When the reaction Al(CH3)3* + WOF4* → Al(CH3)3F* + WOF3* on W(110) is calculated with optB88-vdW//rev-vdW-DF2 (remark: the same calculation in rev-vdW-DF2 missed its lab check; further bonds break past the saddle), the ΔE‡ from the separately adsorbed reactants is 0.13 eV.

When perovskite SrZrO3 with 1 La for Sr and 1 Na for Sr in 8 formula units (lowest arrangement found, stress-free, space group Pm) is calculated with r2SCAN+rVV10 (remark: not checked against measurements), the O character of the VBM is 0.95, the Zr contribution to the conduction band minimum is 0.83, the O contribution to the conduction band minimum is 0.08 and the Sr contribution to the conduction band minimum is 0.08.

We ran binary-encounter-Bethe (BEB) theory on Hartree-Fock orbitals with an ωB97M-V threshold on gaseous CFClI2 (name: chlorofluorodiiodomethane) (remark: this method missed its lab check) and found that its peak electron-impact total ionization cross section (TICS) is 15.0 Å².

We ran ωB97M-V/C-PCM//B3LYP-D4 on the aqueous reaction SiF2(OH)(CH3) + H3PO4 → CH4 + SiF2(OH)(OP(O)(OH)2) (undissociated molecules at 1 mol/L in pure water, no explicit solvent) (remark: checked against only a few measurements) and found that its Gibbs free energy change for the reaction at 25 °C is -74.2 kJ mol⁻¹.

We ran RPBE on a single Nb adatom on Rh(110) (remark: the same calculation in r2SCAN+rVV10 missed its lab check on metal adatoms; the adatom is metastable, as it's lower once it enters or rearranges the surface) and found that its energy change on adsorbing an isolated atom on the surface (negative if bound) is -6.902 eV.

When a surface Hf atom (bonded to 6 O, and to Se of the adsorbate; 3.3 Å below the adsorbate-free surface's top heavy atom) beside intact adsorbed H2Se on amorphous HfO2 with 6.7 OH groups/nm² (coverage 0.84 per nm²) is calculated with PBEsol ΔSCF on r2SCAN+rVV10 geometries (remark: its lab check passed, but had no case like this; one small patch, and a learned potential made the glass; its calibration, in a metal, may not carry over; less sure for a transition metal in a compound), the BE(Hf 4f7/2) relative to E_vac of the surface prior to adsorption (single-line experimental calibration) is 20.39 eV.

We ran ωB97M-V//r2SCAN+rVV10 on the reaction Y* + 3 HCl(g) + 2 CH3CN(g) → Y vacancy holding 3 H + YCl3(CH3CN)2(g) at a top Y atom (originally bonded to 5 O) on pristine bixbyite Y2O3(111) surface (1.94 nm² cell) (remark: not checked against measurements) and found that its net reaction energy per atom removed is -2.32 eV.

We ran HSE06 on r2SCAN geometries on Zn2SnO4 (P4122) with Hf at 1.5×10²¹ cm⁻³ on 6.25% of Zn sites (periodic array of neutral dopants, site beside 6 O, at the undoped r2SCAN lattice, site symmetry 2, no spin-orbit coupling) (remark: not checked against measurements; another form is close in energy, and other methods may prefer it) and found that its EF − EC (rigid-band approximation, undoped host at the same electron concentration) is 1.938 eV and its electronic density of states at EF from the undoped band structure, rigidly filled with the same number of conduction electrons is 3.4e+21 per eV per cm³.

When Ge segregant at the Ti-terminated Mo(110)/TiN(111) coincidence interface (one solute atom per 0.98 nm², matched at 14:13 surface cells, rotated by 0.8°, TiN strained by 0.2% and -2.7%) is calculated with RPBE (remark: not checked against measurements; an idealized interface, with no sites tried inside the TiN), the segregation energy at the most stable site, relative to a substitutional site in bulk Mo (negative = favorable segregation) is -0.58 eV.

When an As-for-Si substitution at a Si dangling bond whose Si is back-bonded to two C and one N, near the nitrided SiO2/4H-SiC(11-20) interface (0.7 Å into the 4H-SiC from interface 2) is calculated with HSE06 (remark: one site in one model; shallow levels aren't counted), the stable charge state q for all Fermi levels in the 4H-SiC gap is 0.00 e.

When substitutional Cr on the Ru site at the (111) intrinsic stacking fault in cubic Ru (Fm-3m) is calculated with r2SCAN, the μ(Cr) at the nearest site to the fault plane is 1.69 μB and the magnetic moment of the chromium atom at a site remote from the fault plane is 2.24 μB.

When the etch step (*O)2SiF2 + HF(g) → (*O)SiF3 + *OH (HF breaking the Si-O back bond; once the site has reacted with 1 HF) on low-cristobalite SiO2(101) with 4.9 NH2 per square nanometre (1.63 nm² cell) is calculated with HSE06-D3(BJ)//r2SCAN+rVV10 with a CCSD(T) cluster correction (remark: not checked against measurements; the surface is metastable, as it has a lower form), the ΔE_ads prior to reaction (< 0 when bound) is -0.57 eV and the E(product) − E(separated reactants) is -0.03 eV.

We ran r2SCAN on a native boron interstitial in zinc-blende BN (net spin 0 μB at charge +1 and 1 μB at charge 0, in a metastable form at charge 0) (remark: such values missed their lab check) and found that its emission bandwidth at 0 K for electron capture by a center of charge +1 is 0.45 eV and its emission linewidth at 0 K for hole capture by the 0 charge state is 0.71 eV.

When C-doped 2H-WSe2 (P63/mmc) with 2.08% of Se sites substituted (6.7×10²⁰ cm⁻³) (bulk layered crystal, periodic array of neutral dopants, at the undoped r2SCAN+rVV10 lattice, no spin-orbit coupling) is calculated with TASK on r2SCAN+rVV10 geometries (remark: not checked against measurements; the valence band edge is ill-defined), the calculated mean energy of the in-gap impurity band above the valence band maximum is 0.65 eV, the calculated lower edge of the in-gap impurity band relative to the VBM is 0.63 eV, the calculated upper edge of the in-gap impurity band relative to the VBM is 0.71 eV, the electron filling of the in-gap dopant band is 0.0 %, the weight of the in-gap impurity states on the C site is 17 % and the proportion of the impurity-induced gap states on the carbon atom's nearest neighbours is 11 %.

We ran r2SCAN on the nitrogen-yttrium pair (N_O–Y_Al) in α-Al2O3 (R-3c) (charge +1, C1 symmetry) and found that its N-O bond distance at the defect site is 1.567 Å and its net spin magnetic moment is 0 μB.

We ran HSE06 on the chlorine-nitrogen pair (Cl_O–N_O) in monoclinic ZrO2 (charge +1, spin 1/2, on the O site with 3 Zr at a mean 2.09 Å and the O site with 3 Zr at a mean 2.09 Å, about C1 symmetry, nucleus: O with 3 Zr at 2.10 to 2.13 Å, 2.72 Å from the atom with the most spin) (remark: this charge is never the stable one) and found that its ¹⁷O isotropic hyperfine coupling constant is -17.9 MHz, its electron–nuclear dipolar coupling constant T for ¹⁷O (A∥ = A_iso + 2T) is -6.24 MHz, its ¹⁷O nuclear quadrupole coupling e²Qq/h is 1.55 MHz, its EFG asymmetry parameter η is 0.84, its Voronoi atomic spin population ρ is 0.038 electrons and its spin-up minus spin-down s occupation in the atom's PAW sphere is 0.002 electrons.